## monoclinic Bi1 Br1 Ca2 in C2/c
r²SCAN results
magnetization M: 0.00 μB/atom

## hexagonal B6 N4 O3 in P63/m
r²SCAN results
magnetization M: 0.00 μB/atom

## Sc25Te36 in C2/m
r2SCAN+rVV10 results
magnetization M: 0.00 μB/atom

## tetragonal Ir1 Ni2 Pd7 in P4/mmm
r²SCAN results
magnetization M: 0.16 μB/atom

## Sc2Zr2Tl4C3 in P-3m1
r²SCAN results
magnetization M: 0.00 μB/atom

## orthorhombic Ni1 Pd5 Ti2 in Cmcm
r²SCAN results
magnetization M: 0.00 μB/atom

## tetragonal Al2 Li1 Na2 O12 P3 in I41/acd
r²SCAN results
magnetization M: 0.00 μB/atom

## monoclinic Al1 Cd2 Pt5 Si7 in C2/c
r²SCAN results
magnetization M: 0.00 μB/atom

## delafossite CuGaO2 in R-3m
HSE06 results
magnetization M: 0.00 μB/atom

## tetragonal Mg3 Pd4 Si1 in P4/mmm
r²SCAN results
magnetization M: 0.00 μB/atom

## La8Sn3BiON2F in P21
r²SCAN results
magnetization M: 0.00 μB/atom

## Ca3Mn2(CN2)5 in C2/m
r2SCAN+rVV10 results
magnetization M: 0.00 μB/atom

## triclinic Al2 As2 Ge26 Hf12 O84 in P1
r²SCAN results
magnetization M: 0.00 μB/atom

## rhombohedral S20 Ti17 in R3m
r²SCAN results
remark: the magnetic order is undecided
magnetization M: 0.06 μB/atom

## monoclinic Fe1 Ni1 P6 in C2/m
r²SCAN results
magnetization M: 0.00 μB/atom

## cubic Li1 Rh1 Sn1 Zn1 in F-43m
r²SCAN results
magnetization M: 0.00 μB/atom

## Co2AuSe4 in Fd-3m
r2SCAN+rVV10 results
magnetization M: 0.00 μB/atom

## AgCl in Cmcm
r2SCAN+rVV10 results
magnetization M: 0.00 μB/atom

## cubic O11 Pb3 Ru3 in Pn-3
r²SCAN results
remark: the magnetic order is undecided
magnetization M: 0.03 μB/atom

## orthorhombic NiCrO4 (nickel chromate) in Cmcm
r2SCAN+U+rVV10 results
magnetization M: 0.00 μB/atom

## trigonal Cd2 O6 Sc1 Ta1 in P-31c
HSEsol results
magnetization M: 0.00 μB/atom

## tetragonal Cu2 S4 Si1 Sr1 in I-42m
r2SCAN+rVV10 results
magnetization M: 0.00 μB/atom

## monoclinic Ca8 N6 Sr1 in C2/m
r²SCAN results
magnetization M: 0.00 μB/atom

## rhombohedral C2 N3 Ti8 in R-3m
r²SCAN results
magnetization M: 0.00 μB/atom